An O atom (bonded to 1 Ga and 2 Zn; to 2 Ga and 1 Zn without the defect; 1.70 Å from the defect) at an O vacancy holding one H (charge +1; as H on metal; the missing O was bonded to 2 Ga and 2 Zn; nearest metals Zn at 1.7 Å, Ga at 1.7 Å, Ga at 2.3 Å, Zn at 2.6 Å and Zn at 3.6 Å) in amorphous InGaZnO<sub>4</sub> was studied in HSE06 on r²SCAN geometries (remark: such values missed their lab check; a learned potential made the glass), where its ¹⁷O quadrupolar coupling constant C_Q equals 4.03 MHz. An O atom (bonded to 2 In and 2 Zn; 3.38 Å from the defect) at interstitial H (charge -1; as H on metal; nearest metals Zn at 1.6 Å, In at 2.1 Å, In at 2.9 Å, In at 3.0 Å and In at 3.1 Å) in amorphous In-Ga-Zn oxide (In:Ga:Zn = 4:2:3) was studied in HSE06 on r²SCAN geometries (remark: such values missed their lab check; a learned potential made the glass; usually not the lowest form at this charge), where its ¹⁷O quadrupolar coupling constant C_Q equals -1.61 MHz. An O atom (bonded to 3 Ga; 2.89 Å from the defect) at an O vacancy holding one H (charge +1; as H on metal; the missing O was bonded to 3 Ga; nearest metals Ga at 1.7 Å, Ga at 2.5 Å, Ga at 2.6 Å, Ga at 3.6 Å and Ga at 3.6 Å) in amorphous Ga<sub>2</sub>O<sub>3</sub> was studied in LAK on r²SCAN geometries (remark: such values missed their lab check; a learned potential made the glass; includes a lasting rearrangement of the glass), where its ¹⁷O quadrupolar coupling constant C_Q equals 5.70 MHz. Within HSE06 on r²SCAN geometries, an O atom (bonded to 2 In, 1 Ga and 1 Zn; 3.00 Å from the defect) at interstitial H (charge +1; as a hydroxyl; nearest metals In at 2.6 Å, Zn at 2.7 Å, In at 2.7 Å, In at 2.7 Å and In at 2.8 Å) in In-Ga-Zn oxide (amorphous, 2:1:2 metal atomic ratio) (remark: such values missed their lab check; a learned potential made the glass) is found to have a ¹⁷O quadrupolar coupling constant C_Q of -1.83 MHz. An O atom (bonded to 3 In and 1 Ga; 2.38 Å from the defect) at an O vacancy holding two H (charge +2; as one H on metal and a hydroxyl; the missing O was bonded to 1 In and 2 Ga; nearest metals Ga at 1.7 Å, Ga at 2.2 Å, In at 2.4 Å, In at 3.2 Å and Ga at 3.4 Å) in amorphous In-Ga oxide (In:Ga = 3:1) was studied in LAK on r²SCAN geometries (remark: such values missed their lab check; a learned potential made the glass; includes a lasting rearrangement of the glass), where its ¹⁷O quadrupolar coupling constant C_Q equals -2.80 MHz. Within LAK on r²SCAN geometries, an O atom (bonded to 1 Ga and 3 Zn at 1.84 to 2.20 Å) in amorphous In-Ga-Zn oxide (In:Ga:Zn = 1:3:6) (defect-free, quenched sample 2) (remark: such values missed their lab check; a learned potential made the glass) is found to have a ¹⁷O quadrupolar coupling constant C_Q of 3.16 MHz. Within DFT-r2SCAN, an O atom (bonded to 3 In and 1 Ga; to 2 In and 1 Ga without the defect; 2.48 Å from the defect) at an O vacancy (charge +2; the missing O was bonded to 2 In and 1 Ga; nearest metals In at 2.1 Å, Ga at 2.5 Å, In at 2.6 Å, In at 3.2 Å and In at 3.3 Å) in amorphous oxide of In and Ga in the atomic ratio 1:1 (remark: such values missed their lab check; a learned potential made the glass; includes a lasting rearrangement of the glass) is found to have a ¹⁷O quadrupolar coupling constant C_Q of 3.62 MHz and a quadrupolar asymmetry parameter η<sub>Q</sub> of 0.32. An O atom (bonded to 3 In and 1 Ga; 2.89 Å from the defect) at an O vacancy holding one H (charge -1; as H on metal; the missing O was bonded to 2 In, 1 Ga and 1 Zn; nearest metals Ga at 1.9 Å, Zn at 1.9 Å, In at 2.1 Å, In at 2.3 Å and In at 3.7 Å) in In-Ga-Zn oxide (amorphous, 3:1:2 metal atomic ratio) was studied in HSE06 on r²SCAN geometries (remark: such values missed their lab check; a learned potential made the glass; metals trap two of the electrons, and in HSE06 such forms are almost never as stable as charge +1), where its ¹⁷O quadrupolar coupling constant C_Q equals 3.95 MHz.